Task: estimate the r²SCAN+rVV10 with HSE06 band edges result for thorium oxytelluride (001) [P4/nmm] on germanium(100) [Fd-3m].
Answer: VBO (ThOTe relative to Ge) -0.385 eV and CBO (ThOTe relative to Ge) -0.514 eV

Task: estimate the r²SCAN+rVV10 with HSE06 band edges result for aluminum phosphide (100) [F-43m] on barium peroxide (001) [I4/mmm].
Answer: VBO (AlP relative to BaO2) 0.467 eV and CBO (AlP relative to BaO2) -1.12 eV

Q: What does r²SCAN+rVV10 with HSE06 band edges give for barium titanate (11-20) [R3m] on AlInP2(100) [P-4m2] [zincblende (110)], coincidence cell 3?
A: The VBO (BaTiO3 relative to AlInP2) is -3.06 eV and the CBO (BaTiO3 relative to AlInP2) is -1.58 eV.

Q: What does r²SCAN+rVV10 with HSE06 band edges give for aluminum antimonide (110) [F-43m] on iridium triarsenide (110) [Im-3]?
A: The VBO (AlSb relative to IrAs3) is -0.618 eV and the CBO (AlSb relative to IrAs3) is 0.208 eV.

Q: What does r²SCAN+rVV10 with HSE06 band edges give for cadmium selenide (110) [F-43m] on potassium auride oxide (110) [Pm-3m]?
A: The VBO (CdSe relative to K3AuO) is -1.37 eV and the CBO (CdSe relative to K3AuO) is -1.38 eV.

Task: estimate the r²SCAN+rVV10 with HSE06 band edges result for Cs2PtC2(10-10) [P-3m1] on gallium arsenide (110) [F-43m].
Answer: VBO (Cs2PtC2 relative to GaAs) 1.26 eV and CBO (Cs2PtC2 relative to GaAs) 1.47 eV

Task: estimate the r²SCAN+rVV10 with HSE06 band edges result for CaCd2P2(10-11) [P-3m1] on barium stannate (100) [Pm-3m].
Answer: VBO (CaCd2P2 relative to BaSnO3) 2.79 eV and CBO (CaCd2P2 relative to BaSnO3) 1.82 eV

Task: estimate the r²SCAN+rVV10 with HSE06 band edges result for calcium scandate (001) [Pnma] on gallium nitride (110) [F-43m].
Answer: VBO (CaSc2O4 relative to GaN) -1.50 eV and CBO (CaSc2O4 relative to GaN) 0.697 eV

Q: What does r²SCAN+rVV10 with HSE06 band edges give for lanthanum borate (101) [Pnma] on zinc oxide (10-10) [P6_3mc]?
A: The VBO (LaBO3 relative to ZnO) is -0.482 eV and the CBO (LaBO3 relative to ZnO) is 3.73 eV.

Task: estimate the r²SCAN+rVV10 with HSE06 band edges result for cadmium sulfide (10-10) [P6_3mc] on germanium disulfide (001) [P2_1/c].
Answer: VBO (CdS relative to GeS2) 0.811 eV and CBO (CdS relative to GeS2) -0.456 eV

Q: What does r²SCAN+rVV10 with HSE06 band edges give for R3m MoS2(0001) on R-3m MgCN2(01-12)?
A: The VBO (MoS2 relative to MgCN2) is 0.723 eV and the CBO (MoS2 relative to MgCN2) is -2.89 eV.

Task: estimate the r²SCAN+rVV10 with HSE06 band edges result for InGaSb2(100) [P-4m2] [zincblende (110)] on copper tantalum selenide (110) [P-43m].
Answer: VBO (InGaSb2 relative to Cu3TaSe4) 0.958 eV and CBO (InGaSb2 relative to Cu3TaSe4) -1.32 eV